DFT results

Within LAK on r2SCAN geometries, an H atom (of a hydroxyl; nearest O at 0.966 and 2.90 Å; its O has In at 2.23 Å (which has 5 O), In at 2.26 Å (5 O), Zn at 2.37 Å (4 O)) at interstitial H (charge +1; as a hydroxyl; nearest metals In at 2.7 Å, In at 2.8 Å, Zn at 2.9 Å, In at 3.2 Å and In at 3.6 Å) in amorphous InGaZnO4 of low density (4.75 g/cm³) (remark: such values missed their lab check, which had only other elements; a learned potential made the glass; includes a lasting rearrangement of the glass) is found to have a quadrupole coupling C_Q of ²H of 0.309 MHz and a field-gradient asymmetry η of 0.02.